Calculated properties

Task: estimate the rev-vdW-DF2 result for HfGeTe(100) surface (P4/nmm, tetragonal) (5.8 Å slab) (remark: doubtful: it includes the strain energy of another functional's geometry).
Answer: surface energy 1.4 J/m²

Task: estimate the PET-OMat-S (machine-learned potential) result for the (100) surface of Ta2WB2 (P4/mbm) (15.2 Å film).
Answer: surface energy 3.5 J/m²

Q: What does GGA-PBEsol give for the (100) surface of Pt8Ge (I4/mmm) (8.3 Å film)?
A: The surface energy is 1.9 J/m².

Task: estimate the PET-OMAD-S (machine-learned potential) result for SrLaAg2Ge2(11-20) surface (P-3m1, trigonal) (6.8 Å slab).
Answer: surface energy 1.1 J/m²

Q: What does PET-OMat-S (machine-learned potential) give for AuAg4In(100) surface (Cmmm, orthorhombic) (8.2 Å slab)?
A: The surface energy is 0.8 J/m².

Q: What does r2SCAN+SOC give for the (110) surface of TiTa2NbC4 (P4/mmm) (4.4 Å film) (remark: doubtful: it includes the strain energy of another functional's geometry)?
A: The surface energy is 1.9 J/m².

Q: What does r²SCAN give for the (10-10) surface of Zr8NO2 (P-3m1) (5.8 Å film)?
A: The surface energy is 1.6 J/m².

Task: estimate the HSE result for rocksalt lead polonide(001) surface (6.6 Å slab).
Answer: surface energy 0.1 J/m²

Q: What does r²SCAN give for the (001) surface of TiO2 (Pnma) (4.5 Å film)?
A: The surface energy is 0.9 J/m².
As measured, TiO2 (rutile, P42/mnm) has a mean surface energy of 2.2 J/m² (calorimetry).

Task: estimate the HSE result for TiPt2Cu(110) surface (P4/mmm, tetragonal) (4.6 Å slab) (remark: doubtful: it includes the strain energy of another functional's geometry).
Answer: surface energy 1.5 J/m²

Q: What does r²SCAN give for Au3CuIn(110) surface (P2_1/c, monoclinic) (8.7 Å slab) (remark: doubtful: it includes the strain energy of another functional's geometry)?
A: The surface energy is 0.9 J/m².

Q: What does GGA-PBEsol give for Y3PtZn2(11-20) surface (P-3m1, trigonal) (9.8 Å slab)?
A: The surface energy is 1.1 J/m².